BaHgTe2 (space group C2/m, #12) by r²SCAN+rVV10 → mean atomic volume 39.4 Å³/atom
NaZnAs (space group P4/nmm, #129) by HSEsol → calculated bandgap 1.18 eV
Cs2NaSbF6 (space group Fm-3m) by hybrid DFT (HSE06) → calculated bandgap 5.46 eV
EuCdSn (space group P63mc) by DFT (r2SCAN) → total magnetic moment per atom 2.34 μ_B/atom
Ti2Ga3 (space group P4/m) by DFT (r2SCAN) → G 79 GPa, modulus of elasticity 194 GPa
cubic K2LiAlF6 (space group Fm-3m) by DFT (r2SCAN) → bulk elastic modulus 57 GPa
CsTl4BrCl4 (space group P-3m1, #164) by DFT (r2SCAN) → formation energy from the elements -1.32 eV atom⁻¹
Na4HgF4 (space group I4/mmm, #139) by r²SCAN+rVV10 → D_calc 4.70 g/cm3, cohesive energy E_c 3.56 eV atom⁻¹, density of states at the Fermi level 0.034 per eV per atom
EuO2H (space group R-3m, #166) by DFT (PBE) → max. atomic moment 6.03 μB, saturation magnetisation μ_0M_s 1.32 T, unsigned degree of spin polarisation at E_F 100 %, energy by which FM order is favored over the best competing order 25 meV per magnetic atom
Co4Be2AlB (space group I4/mmm, #139) by DFT (r2SCAN) → formation energy from the elements -0.17 eV atom⁻¹
CsTlF3 (space group Fm-3m, #225) by DFT (r2SCAN) → mean atomic volume 21.9 Å³/atom
AuAsO3 (space group C2/m) by hybrid DFT (HSE06) → mean atomic volume 12.8 Å³/atom
Sr2MgBi2 (space group Cmc21, #36) by DFT (PBE) → total magnetic moment per atom 0.00 μ_B/atom
HfIr2B2 (space group Fddd, #70) by DFT (r2SCAN) → D_calc 14.28 g/cm3, energy relative to competing phases 218 meV per atom, cohesive energy E_c 7.17 eV atom⁻¹, density of states at the Fermi level 0.43 per eV per atom
Li2VIO7 (space group P-1, #2) by r²SCAN+U → mean atomic volume 11.3 Å³/atom
Li3V2O5 (space group P-1, #2) by r²SCAN+U (remark: the magnetic order is undecided) → total magnetic moment per atom 0.10 μ_B/atom